When the (111) surface of ScCoPO (space group P4/nmm) (slab: large) is calculated with RPBE, the RPBE ΔE_ads(*N) is -0.03 eV, the RPBE ΔE_ads(*O) is -0.50 eV and the difference in energy of adsorption (N minus O) at the GGA-RPBE level is 0.466 eV.
We ran RPBE on a (100) slab of Zr3InN (space group Pm-3m) and found that its RPBE ΔE_ads(*N) is -3.46 eV.
We ran RPBE on a (107) slab of Dy3Ni4Si4 (space group Immm) and found that its RPBE ΔE_ads(*N) is -1.05 eV.
We ran RPBE on a (0001) slab of La4Ir2Te (space group R-3m) and found that its RPBE ΔE_ads(*N) is -0.33 eV.
When a (111) slab of zirconium digermanide (space group Fddd) is calculated with RPBE, the RPBE ΔE_ads(*N) is -0.18 eV.
We ran RPBE on a (010) slab of Nd3SbSe2 (space group Immm) and found that its RPBE ΔE_ads(*N) is 0.84 eV.
When CaRu6P4 (space group P-6m2) is calculated with RPBE, the RPBE ΔE_ads(*N) is -1.20 eV.
When Nb3Te (space group Pm-3n) is calculated with RPBE (remark: −2.17 eV on another face), the RPBE ΔE_ads(*N) is -1.77 eV.